At the SevenNet-l3i5 (machine-learned potential) level, Br5IK2Mo in I4mm, #107 shows a formation enthalpy of -1.15 eV per atom. According to MACE-MPA-0 (machine-learned potential), ordered Sr0.5Ca0.5S2 in C2/m, #12 has a formation enthalpy of -1.33 eV per atom. At the rev-vdW-DF2 level, Ge3Sc2Se2Te4 in R3m, #160 shows a formation enthalpy of -0.62 eV per atom. At the vdW-DF-C09 level, ordered As4Se0.5S2.5 in C2/m, #12 (remark: doubtful: it includes the strain energy of another functional's geometry) shows a formation enthalpy of -0.15 eV per atom.